vdW-DF3-opt1 predicts that cubic Ti₃InN [No. 221] (+2% (001) biaxial strain) has a lowest optical phonon at the zone centre (negative if imaginary) of 157.4 cm⁻¹.

When GaN (P63mc) is measured, the thermal conductivity is 2 W/(cm K) (single crystal, 1e+18 carriers per cm³, in the basal plane, 298 K, n-type, laser flash) and the thermal conductivity is 2 W/(cm K) (single crystal, 1e+18 carriers per cm³, along c, 298 K, n-type, laser flash). When unstrained GaN (P63mc) is measured, the thermal conductivity is 230 W/(m K) (bulk). r2SCAN gives wurtzite GaN [P63mc] (+4.5% shear strain between [0001] and [1-100]) a lowest optical phonon at the zone centre (negative if imaginary) of 136.8 cm⁻¹, a mean lattice thermal conductivity at 300 K of 224.9 W/(m K), a lattice thermal conductivity across the c axis at 300 K of 229.1 W/(m K), a lattice thermal conductivity along the c axis at 300 K of 216.6 W/(m K) and a mean lattice thermal conductivity at 300 K with a single isotope of each element of 312.4 W/(m K).

r2SCAN predicts that tetragonal ordered Zn₂Sn₀.₅Si₀.₅O₄ [No. 82] has a lowest optical phonon at the zone centre (negative if imaginary) of 81.27 cm⁻¹, a mean electronic relative permittivity of 3.606, a long-wavelength refractive index (mean over directions) of 1.899 and a birefringence (extraordinary less ordinary index) of -0.002.

PBEsol predicts that tetragonal LaAgTe [No. 129] (+1.5% strain along [100], no Poisson relaxation) has a lowest optical phonon at the zone centre (negative if imaginary) of 31.68 cm⁻¹.

r²SCAN+D3(BJ)-ATM gives orthorhombic BaSrMgAs₂ [No. 36] a lowest optical phonon at the zone centre (negative if imaginary) of 64.27 cm⁻¹, a mean electronic relative permittivity of 7.753 and a long-wavelength refractive index (mean over directions) of 2.784.

r2SCAN gives trigonal BaLaPd₂P₂ [No. 164] (at a pressure of 3 GPa) a lowest optical phonon at the zone centre (negative if imaginary) of 74.10 cm⁻¹.

r2SCAN gives La2CoGe [R3m] (on the lattice of La2CoSi) a lowest optical phonon at the zone centre (negative if imaginary) of 46.36 cm⁻¹.

MACE-MPA-0 (machine-learned potential) gives rhombohedral ordered In₀.₅Ga₂.₅BN₄ [No. 160] a lowest optical phonon at the zone centre (negative if imaginary) of 47.34 cm⁻¹.

r2SCAN predicts that La2PtCu [Amm2] (-1.2% biaxial strain in the (100) plane) has a lowest optical phonon at the zone centre (negative if imaginary) of 71.49 cm⁻¹.

PET-OMat-S (machine-learned potential) gives trigonal Pd₂Tl₃ [No. 164] a lowest optical phonon at the zone centre (negative if imaginary) of 48.75 cm⁻¹.

r2SCAN predicts that LiAgAl2S4 [I-4] (on the lattice of LiAgAl2Se4) has a lowest optical phonon at the zone centre (negative if imaginary) of 51.95 cm⁻¹.

r²SCAN+D3(BJ) predicts that monoclinic TeI₃ [No. 8] has a lowest optical phonon at the zone centre (negative if imaginary) of 21.38 cm⁻¹.